Computed values

Compound & System & Functional & Remark & Result \\
\hline
Rh(EtCp)(CO) adsorbed on Rh(111) & - & RPBE//rev-vdW-DF2 & the same calculation in rev-vdW-DF2 missed its lab check & ΔE$_{form}$ (ref. Rh(s), CH$_4$(g), H$_2$O(g), H$_2$(g)) 9.06 eV \\
N-doped amorphous In-Zn-O (one N_O, In:Zn = 1:5) & site-averaged, Fermi level at the conduction band minimum (n-type limit), ½N$_2$ and ½O$_2$ references & HSE06 (relaxed in HSE06) & a learned potential made the glass; not checked against measurements, and a related check on crystals missed & charged-state formation energy (q = +1) 5.25 eV; charged-state formation energy (q = 0) 4.72 eV; charged-state formation energy (q = -1) 4.03 eV \\